First-principles data

Calculations on anatase TiO2 ((101) film at +0.5% biaxial strain, space group C2/m) with DD-PBE0 on r2SCAN+rVV10 geometries (remark: not checked against measurements) yield a theoretical energy gap of 3.50 eV.